crystal & symmetry & case & functional & remark & result & experiment \\
\hline
AgBiOTe & P4/nmm & - & r2SCAN & - & lowest q = 0 optical phonon frequency ν$_{opt}$ (minus sign if imaginary) 10.86 cm^-1 & - \\
La$_2$Se$_3$ & R$\bar{3}$c & - & r2SCAN & - & formation energy per atom -2.28 eV per atom & La2Se3 (I-43d): formation enthalpy -933.5 kJ/mol \\
LiAgCdSiSe$_3$Te & P1 & - & HSE06 & - & calculated VBM–CBM gap 1.80 eV & - \\
Co$_2$AlGe$_2$ & P$\bar{3}$m1 & - & r2SCAN & - & volumetric mass density 7.281 g cm⁻³; mean nearest-neighbour (NN) spacing 2.375 angstrom; lattice parameter a 4.022 angstrom; c 4.722 angstrom; ⟨d$_{NN}$⟩ (Ge site, 11-fold coordination) 2.630 angstrom & - \\
BaSrAuGe & R3m & on the lattice of BaSrCuGe & optB88-vdW & - & calculated VBM–CBM gap 0.00 eV & - \\
MgTiF6 & Fm-3m & on the lattice of MgZrF6 & PBEsol & without LO-TO splitting & maximum zone-center phonon frequency (no LO-TO splitting) 585 cm^-1 & - \\
Sr$_3$Sc$_2$Ag$_2$O$_5$Se$_2$ & I4/mmm & - & r²SCAN+D3(BJ) & - & formation energy per atom -2.68 eV per atom & - \\
Sr2Sc & I4/mmm & - & rSCAN & doubtful & D(E) averaged from about 0.2 eV below to about 0.2 eV above E$_F$ 1.594 states/eV per atom & - \\